Task: estimate the HISS result for the (111) surface of AuAg3In8 (Pm-3m) (11.4 Å film) (remark: doubtful).
Answer: density of states within about 0.2 eV of the Fermi level 0.230 states/eV per atom

Q: What does DFT (PBEsol) give for the Hf₃ZrC₄ (110) surface (#123) (9.2 Å thick)?
A: The density of states within about 0.2 eV of the Fermi level is 0.179 states/eV per atom.

Q: What does DFT (LDA) give for the (101) surface of Sc2Cu2Bi (P4/mbm) (8.4 Å film)?
A: The density of states within about 0.2 eV of the Fermi level is 0.697 states/eV per atom.

Q: What does AM05 give for the (110) surface of Co3CuAl4 (P2/m) (11.5 Å film)?
A: The density of states within about 0.2 eV of the Fermi level is 0.629 states/eV per atom.

Q: What does DFT (r2SCAN) give for the Sr₂Pt₂Al₃ (001) surface (#12) (19.4 Å thick)?
A: The density of states within about 0.2 eV of the Fermi level is 0.371 states/eV per atom.

Task: estimate the hybrid DFT (HSE06) result for the (11-20) surface of MgScPd4Sn2 (R-3m) (11.4 Å film).
Answer: density of states within about 0.2 eV of the Fermi level 0.363 states/eV per atom

Q: What does hybrid DFT (HSE06) give for Co₄NiIn₅ (#123)?
A: The density of states within about 0.2 eV of the Fermi level is 0.384 states/eV per atom, the spin polarisation near the Fermi level is -46.82 % and the largest spin moment on one atom is 1.615 μB.

Q: What does hybrid DFT (HSE06) give for the Pt₂NiCuAl₆ (010) surface (#8) (6.2 Å thick) (remark: doubtful)?
A: The density of states within about 0.2 eV of the Fermi level is 0.321 states/eV per atom.

Q: What does HISS give for the MgVRu₂ (110) surface (#123) (4.2 Å thick)?
A: The density of states within about 0.2 eV of the Fermi level is 0.584 states/eV per atom.

Q: What does DFT (r2SCAN) give for the YNi₄As₂ (001) surface (#136) (5.6 Å thick)?
A: The density of states within about 0.2 eV of the Fermi level is 0.895 states/eV per atom.

Q: What does DFT (PBEsol) give for the MnRh₅Cu₂ (100) surface (#139) (9.4 Å thick)?
A: The density of states within about 0.2 eV of the Fermi level is 1.306 states/eV per atom, the spin polarisation near the Fermi level is 27.68 % and the largest spin moment on one atom is 3.462 μB.

Q: What does HISS give for In3Se4 (C2/m)?
A: The density of states within about 0.2 eV of the Fermi level is 0.135 states/eV per atom.

Q: What does DFT (PBEsol) give for the HfPd₄Zn₅ (101) surface (#123) (12.1 Å thick)?
A: The density of states within about 0.2 eV of the Fermi level is 0.432 states/eV per atom.

Task: estimate the hybrid DFT (HSE06) result for the (10-10) surface of CaNi2 (P63/mmc) (4.3 Å film).
Answer: density of states within about 0.2 eV of the Fermi level 0.261 states/eV per atom, spin polarisation near the Fermi level -0.63 % and largest spin moment on one atom 0.906 μB

Task: estimate the DFT (r2SCAN) result for the (11-20) surface of TiMo3Ga2C2 (P3m1) (7.6 Å film).
Answer: density of states within about 0.2 eV of the Fermi level 0.604 states/eV per atom

Task: estimate the hybrid DFT (HSE06) result for the Pd₆SnSb₂ (10-10) surface (#189) (19.3 Å thick).
Answer: density of states within about 0.2 eV of the Fermi level 0.284 states/eV per atom

Task: estimate the DFT (PBEsol) result for the (10-10) surface of Hf6AuAs2 (P-62m) (12.8 Å film).
Answer: density of states within about 0.2 eV of the Fermi level 0.916 states/eV per atom

Task: estimate the DFT (LDA) result for a (001)-oriented slab of Rh₃Ni₄ (~12 Å thick ({100} of the parent cubic lattice), outermost Rh replaced by Co).
Answer: density of states within about 0.2 eV of the Fermi level 1.628 states/eV per atom, spin polarisation near the Fermi level -54.60 % and largest spin moment on one atom 1.833 μB

Task: estimate the DFT (PBEsol) result for Hf₃ZrN₃ (#160) (remark: doubtful: the average over energy may be far from the value at the Fermi level itself, and can even change the other way).
Answer: density of states within about 0.2 eV of the Fermi level 0.622 states/eV per atom

Q: What does HISS give for an ultrathin sheet of HfTaSe₂Te₂ (#12) (1-layer) (remark: doubtful)?
A: The density of states within about 0.2 eV of the Fermi level is 0.358 states/eV per atom.

Q: What does HISS give for the (11-20) surface of SrMg2Pt (R3m) (13.8 Å film) (remark: doubtful)?
A: The density of states within about 0.2 eV of the Fermi level is 0.456 states/eV per atom.

Task: estimate the r2SCAN+SOC result for an ultrathin sheet of Zr₂SeTe₃ (#164) (1-layer).
Answer: density of states within about 0.2 eV of the Fermi level 0.152 states/eV per atom

Q: What does DFT (PBEsol) give for the Zr₃Au (110) surface (#123) (11.3 Å thick)?
A: The density of states within about 0.2 eV of the Fermi level is 1.230 states/eV per atom.

Task: estimate the DFT (r2SCAN) result for a (001)-oriented slab of CoNi₂ (with a thickness of about 10 Å).
Answer: density of states within about 0.2 eV of the Fermi level 0.943 states/eV per atom and largest spin moment on one atom 2.114 μB

Q: What does DFT (PBEsol) give for the Mg₃HfAu₄ (110) surface (#123) (11.4 Å thick)?
A: The density of states within about 0.2 eV of the Fermi level is 0.532 states/eV per atom.

Q: What does DFT (r2SCAN) give for the Co₃Zn (11-20) surface (#187) (6.3 Å thick)?
A: The density of states within about 0.2 eV of the Fermi level is 0.652 states/eV per atom, the spin polarisation near the Fermi level is -45.39 % and the largest spin moment on one atom is 2.110 μB.

Task: estimate the DFT (r2SCAN) result for the ScFe₆Ge₄ (0001) surface (#166) (6.5 Å thick) (remark: not the ground state).
Answer: density of states within about 0.2 eV of the Fermi level 0.612 states/eV per atom, spin polarisation near the Fermi level -5.23 % and largest spin moment on one atom 2.932 μB

Q: What does DFT (PBEsol) give for WAs (#109)?
A: The density of states within about 0.2 eV of the Fermi level is 0.631 states/eV per atom and the mean Fermi velocity is 4.094 10⁵ m/s.

Task: estimate the DFT (r2SCAN) result for the Fe₄Co₃ (10-11) surface (#166) (10.1 Å thick).
Answer: density of states within about 0.2 eV of the Fermi level 0.421 states/eV per atom, spin polarisation near the Fermi level -30.98 % and largest spin moment on one atom 3.209 μB

Task: estimate the DFT (PBEsol) result for the Zr₂TiCu (110) surface (#123) (6.5 Å thick).
Answer: density of states within about 0.2 eV of the Fermi level 1.515 states/eV per atom

Q: What does DFT (PBEsol) give for the Sc₂GaSn₃ (001) surface (#141) (7.5 Å thick)?
A: The density of states within about 0.2 eV of the Fermi level is 0.769 states/eV per atom.

Task: estimate the DFT (LDA) result for the RhNiP (100) surface (#129) (6.9 Å thick).
Answer: density of states within about 0.2 eV of the Fermi level 0.492 states/eV per atom